Simulation summary

At the DFT-r2SCAN level, RbNb5O13 (#13) shows an atomic volume of 13.8 A^3/atom. According to r²SCAN+rVV10, B3AsO6 (#5) has a magnetic moment per atom of 0.00 Bohr magnetons per atom. At the DFT-r2SCAN level, Zn2TiGe2O8 (#36) shows an E_form of -2.10 eV atom⁻¹. According to DFT-r2SCAN, the MnNi5Ge3(10-10) surface (#193) has a surface energy per unit area of 1.33 J m-2. According to r²SCAN+rVV10, Zn2Ga4Se5S3 (P21) has a shear elastic modulus of 30 GPa and a modulus of elasticity in tension of 75 GPa. At the DFT-HSE06 level, BaB6O10 (#198) shows a calculated smallest direct gap of 7.12 eV. At the r²SCAN+U level, WAs2O7 (#1) shows a shear elastic modulus of 18 GPa and a modulus of elasticity in tension of 44 GPa. In experiments on CuNb2O6 (phase not stated), the density is 5.6 g/cm³. According to r²SCAN+U, CuNb2O6 (Immm) has a D_calc of 5.38 g/cc.